1. (100) D022 niobium trialuminide surface, 3.8 Å slab: GGA-PBEsol vacuum work function 4.19 eV
2. RuO2, (100) film, about 11 Å thick, with S for the outermost O: GGA-PBE vacuum work function 5.43 eV